Task: estimate the harmonic transition-state theory on optB88-vdW//rev-vdW-DF2 result for the reaction Ru(EtCp)2* → Ru(cyclo[C(CHCH3)CHCHCHCH])(EtCp)* + H* on Ru(0001) precovered with 1.3 (EtCp) per nm² (surface cell area 1.59 nm²) (remark: the same calculation in rev-vdW-DF2 missed its lab check on clean surfaces' barriers; any barrier to entering the layer is left out; may be too fast, as any rise to the separated fragments isn't counted).
Answer: log10 of the reaction probability per collision from the gas (300 °C, if the layer doesn't block it) 0.0

Q: What does harmonic transition-state theory on optB88-vdW//rev-vdW-DF2 give for Br–H bond scission in adsorbed HBr on Mo(110) with a Br precoverage of 6.2 × 10^14 cm⁻² (surface cell area 1.12 nm²) (remark: the same calculation in rev-vdW-DF2 missed its lab check on clean surfaces' barriers; any barrier to entering the layer is left out; the saddle is mainly another motion than the bond's breaking)?
A: The log10 of the reaction probability per collision from the gas (300 °C, if the layer doesn't block it) is 0.0.

Task: estimate the harmonic transition-state theory on RPBE//rev-vdW-DF2 result for the reaction Rh(cod)(Cp)* → Rh(Cp)* + cod* on Rh(111) precovered with 5.1 O per nm² (1.57 nm² cell, cod: 1,5-cyclooctadiene) (remark: any barrier to entering the layer is left out; DFT didn't follow the whole path; may be too fast, as any rise to the separated fragments isn't counted).
Answer: log10 of the reaction probability per collision from the gas (300 °C, if the layer doesn't block it) -24.9

Task: estimate the harmonic transition-state theory on RPBE//rev-vdW-DF2 result for the reaction AlH3(N(CH3)3)* → AlH3* + N(CH3)3* on Ir(111) precovered with 11.6 Al per nm² (surface cell area 1.03 nm²) (remark: the barrier may be too high, as the path starts above the reactants' lowest state; the saddle has no imaginary mode on a rigid slab; the search may have missed a lower arrangement of the layer; may be too fast, as any rise to the separated fragments isn't counted).
Answer: log10 of the reaction probability per collision from the gas (300 °C) -4.6